| compound | theory | remark | result |
|---|---|---|---|
| single In adatom at a close-packed step of Al(100) | transition-state theory on r2SCAN+rVV10 | this method missed its lab check on barriers; the prefactor is assumed, and may be tenfold off | single-path rate of adatom descent at the step via atomic exchange at 25 °C 0.14 s⁻¹; single-path rate of adatom descent at the step via atomic exchange at 100 °C 61 s⁻¹; single-path rate of adatom descent at the step via atomic exchange at 250 °C 61000 s⁻¹; single-path rate of adatom descent at the step via atomic exchange at 400 °C 2.8e+06 s⁻¹ |
| isolated Mn atom adsorbed at the B-type ledge of Mg(0001) (triangular microfacet geometry) | transition-state theory on r2SCAN+rVV10 | this method missed its lab check on barriers; the prefactor is assumed, and may be tenfold off; only a scale, as the barrier is under 3 kT | single-path rate of adatom descent at the step via atomic exchange at 25 °C 6e+11 s⁻¹; single-path rate of adatom descent at the step via atomic exchange at 100 °C 6.7e+11 s⁻¹; single-path rate of adatom descent at the step via atomic exchange at 250 °C 7.6e+11 s⁻¹; single-path rate of adatom descent at the step via atomic exchange at 400 °C 8.1e+11 s⁻¹ |
| single Cr adatom at a type-A step edge (square microfacet) of Ni(111) | transition-state theory on RPBE | the same calculation in r2SCAN+rVV10 missed its lab check on barriers; the prefactor is assumed, and may be tenfold off | single-path rate of adatom descent at the step via atomic exchange at 25 °C 1300 s⁻¹; single-path rate of adatom descent at the step via atomic exchange at 100 °C 87000 s⁻¹; single-path rate of adatom descent at the step via atomic exchange at 250 °C 1e+07 s⁻¹; single-path rate of adatom descent at the step via atomic exchange at 400 °C 1.5e+08 s⁻¹ |
| a single Ni adatom at a close-packed step of Au(100) | transition-state theory on r2SCAN+rVV10 | this method missed its lab check on barriers; the prefactor is assumed, and may be tenfold off | single-path rate of adatom descent at the step via atomic exchange at 25 °C 9.5e+06 s⁻¹; single-path rate of adatom descent at the step via atomic exchange at 100 °C 1.3e+08 s⁻¹; single-path rate of adatom descent at the step via atomic exchange at 250 °C 2.6e+09 s⁻¹; single-path rate of adatom descent at the step via atomic exchange at 400 °C 1.4e+10 s⁻¹ |
| a single Mg adatom at a B step (with a triangular microfacet) of Ag(111) | transition-state theory on PBEsol with r2SCAN+rVV10's prefactor | the same calculation in r2SCAN+rVV10 missed its lab check on barriers; the prefactor is assumed, and may be tenfold off | single-path rate of adatom descent at the step via atomic exchange at 25 °C 4.9e+09 s⁻¹; single-path rate of adatom descent at the step via atomic exchange at 100 °C 1.7e+10 s⁻¹; single-path rate of adatom descent at the step via atomic exchange at 250 °C 6.7e+10 s⁻¹ |
| a single Ru adatom at a B step (with a triangular microfacet) of Re(0001) | transition-state theory on r2SCAN+rVV10 | this method missed its lab check on barriers; the prefactor is assumed, and may be tenfold off | single-path rate of adatom descent at the step via atomic exchange at 25 °C 8.8 s⁻¹; single-path rate of adatom descent at the step via atomic exchange at 100 °C 1900 s⁻¹; single-path rate of adatom descent at the step via atomic exchange at 250 °C 910000 s⁻¹; single-path rate of adatom descent at the step via atomic exchange at 400 °C 2.8e+07 s⁻¹ |
| a single Ni adatom at an A step (with a square microfacet) of Ir(111) | transition-state theory on r2SCAN+rVV10 | this method missed its lab check on barriers; functionals disagree on its spin; the prefactor is assumed, and may be tenfold off | single-path rate of adatom descent at the step via atomic exchange at 25 °C 0.00047 s⁻¹; single-path rate of adatom descent at the step via atomic exchange at 100 °C 0.70 s⁻¹; single-path rate of adatom descent at the step via atomic exchange at 250 °C 2900 s⁻¹; single-path rate of adatom descent at the step via atomic exchange at 400 °C 290000 s⁻¹ |
| single Ti adatom at a close-packed step of W(110) | transition-state theory on PBEsol with r2SCAN+rVV10's prefactor | the same calculation in r2SCAN+rVV10 missed its lab check on barriers; the prefactor is assumed, and may be tenfold off | single-path rate of adatom descent at the step via atomic exchange at 25 °C 3.3e-14 s⁻¹; single-path rate of adatom descent at the step via atomic exchange at 100 °C 5.5e-09 s⁻¹; single-path rate of adatom descent at the step via atomic exchange at 250 °C 0.0049 s⁻¹; single-path rate of adatom descent at the step via atomic exchange at 400 °C 9.8 s⁻¹ |